crystal & theory & remark & result \\
\hline
SrZn2As2(10-11) (P-3m1) on SrP(10-10) (P-62m) & r2SCAN+rVV10 & - & work of separation (WoS) 1.12 J m⁻²; minimum interfacial distance 2.96 Å; dipole-induced potential shift at the interface 0.562 eV \\
Fm-3m LiF(100) on Pm-3m KTaO3(100) & r2SCAN+rVV10 & - & work of separation (WoS) 0.380 J m⁻²; minimum interfacial distance 1.96 Å; dipole-induced potential shift at the interface 0.999 eV \\
titanium on top of InAlP2(110) & r2SCAN with HSE06 band edges & this method failed a lab check: a barrier's change between two contacts on one III–V crystal; this method failed a lab check: a barrier's change between two nitrides or other such compounds on Si or Ge & Schottky barrier height for electrons 0.991 eV; Schottky barrier height for holes 1.24 eV \\
ruthenium aluminide (110) (Pm-3m) on SrMg2As2(10-11) (P-3m1) & r2SCAN+rVV10 & - & minimum interfacial distance 2.56 Å; dipole-induced potential shift at the interface 2.13 eV \\